Computed values

formula & system & theory & remark & result \\
\hline
the reaction Sc(Me-amd)Cp2* → Sc(cyclo[CCHCHCHCH])(Me-amd)(Cp)* + H* on Al/Sc-terminated Al3Sc(111) precovered with 6.9 H per nm² & 2.03 nm² cell, Me-amd: N,N'-dimethylacetamidinate & harmonic transition-state theory on rev-vdW-DF2 & this method missed its lab check on clean surfaces' barriers; the surface itself rearranges; the search may have missed a lower arrangement of the layer; may be too fast, as any rise to the separated fragments isn't counted & log10 of the forward rate constant in s⁻¹ (200 °C) 0.5; log10 of the forward rate constant in s⁻¹ (300 °C) 2.6; log10 of the forward rate constant in s⁻¹ (400 °C) 4.0; log10 of the reaction probability per collision from the gas (300 °C, if the layer doesn't block it) -8.5 \\
dissociation of adsorbed AlCl3 into adsorbed AlCl2 and Cl on Al/Ir-terminated IrAl(110) with 3.9 preadsorbed Al atoms per nm² & 1.02 nm² cell & harmonic transition-state theory on RPBE//rev-vdW-DF2 & it may split as it lands; may be too fast, as any rise to the separated fragments isn't counted & log10 of the forward rate constant in s⁻¹ (200 °C) 5.7; log10 of the forward rate constant in s⁻¹ (300 °C) 6.9; log10 of the forward rate constant in s⁻¹ (400 °C) 7.8 \\
the reaction Mo(C6H6)2* → Mo(C6H6)* + C6H6* on Si-terminated Mo5Si3(110) & - & harmonic transition-state theory on RPBE//rev-vdW-DF2 & the path may rise further; only an estimate, as no saddle converged & log10 of the forward rate constant in s⁻¹ (200 °C) -15.5; log10 of the forward rate constant in s⁻¹ (300 °C) -10.4; log10 of the forward rate constant in s⁻¹ (400 °C) -6.9; log10 of the backward rate constant in s⁻¹ (300 °C, per site at unit coverages) -19.5; log10 of the reaction probability per collision from the gas (300 °C) -26.0 \\
the reaction Hf(N(CH3)2)2(NH2)(Cp)* → Hf(N(CH3)2)2Cp(NH)* + H* on Hf/N-terminated HfN(100) & - & harmonic transition-state theory on rev-vdW-DF2 & this method missed its lab check on barriers; the barrier may be too low, as DFT didn't follow the whole path & log10 of the forward rate constant in s⁻¹ (200 °C) 5.4; log10 of the forward rate constant in s⁻¹ (300 °C) 6.8; log10 of the forward rate constant in s⁻¹ (400 °C) 7.8; log10 of the backward rate constant in s⁻¹ (300 °C, per site at unit coverages) 0.2 \\
the reaction HCN* → CN* + H* on Al/Cu-terminated θ-CuAl2(101) & - & harmonic transition-state theory on RPBE//rev-vdW-DF2 & a much lower path may exist & log10 of the forward rate constant in s⁻¹ (200 °C) 4.3; log10 of the forward rate constant in s⁻¹ (300 °C) 6.1; log10 of the forward rate constant in s⁻¹ (400 °C) 7.4; log10 of the backward rate constant in s⁻¹ (300 °C, per site at unit coverages) 4.9; log10 of the reaction probability per collision from the gas (300 °C) -5.8 \\
HCOOH* → HCO* + OH* on Mo(110) precovered with 10.7 O atoms/nm² & 1.12 nm² cell & harmonic transition-state theory on rev-vdW-DF2 & this method missed its lab check on clean surfaces' barriers; the layer rearranges into a lower form than its reference; the layer has a lower arrangement that the search missed; the barrier may be far too high, as the path may not begin at the reactant's lowest pose; counts from the reactant's rearranged layer; the top may be too high, as its layer is in a higher form than the reactant's & log10 of the forward rate constant in s⁻¹ (200 °C) 8.0; log10 of the forward rate constant in s⁻¹ (300 °C) 8.8; log10 of the forward rate constant in s⁻¹ (400 °C) 9.4 \\
reaction Ir(EtCp)(cod)* → Ir(EtCp)* + cod* on Ir(100) & cod: 1,5-cyclooctadiene & harmonic transition-state theory on optB88-vdW//rev-vdW-DF2 & the same calculation in rev-vdW-DF2 missed its lab check on barriers; only an estimate, as no saddle converged & log10 of the forward rate constant in s⁻¹ (200 °C) -17.0; log10 of the forward rate constant in s⁻¹ (300 °C) -11.5; log10 of the forward rate constant in s⁻¹ (400 °C) -7.7; log10 of the backward rate constant in s⁻¹ (300 °C, per site at unit coverages) -41.7; log10 of the reaction probability per collision from the gas (300 °C) -13.8 \\
reaction Rh(CH2CHCHCH2)(Cp)* → Rh(CH2CHCHCH2)* + (Cp)* on Rh(111) precovered with 10.2 O per nm² & 1.57 nm² cell & harmonic transition-state theory on rev-vdW-DF2 & this method missed its lab check on clean surfaces' barriers; an adsorbate's ring lies on the surface, and has nearly left its metal; the saddle has no imaginary mode on a rigid slab; may be too fast, as any rise to the separated fragments isn't counted & log10 of the forward rate constant in s⁻¹ (200 °C) 10.8; log10 of the forward rate constant in s⁻¹ (300 °C) 11.2; log10 of the forward rate constant in s⁻¹ (400 °C) 11.4 \\